DFT results

1. theta-alumina (#12), (Hf_Al + V_Al) complex, charge +1, spin 3/2, on the Al site with 4 O at a mean 1.77 Å and the Al site with 4 O at a mean 1.77 Å, about Cs symmetry, nucleus: O with 1 Al at 1.81 Å and 1 Hf at 1.98 Å, 2.92 Å from the atom with the most spin: r²SCAN on HSE06 geometries (remark: the ground state is unsure; in a test radical the isotropic part was over 25% off the all-electron value) Fermi contact hyperfine coupling a_iso of ¹⁷O -34.0 MHz, ¹⁷O anisotropic HFCC A_aniso (A∥ = A_iso + 2A_aniso) -34.2 MHz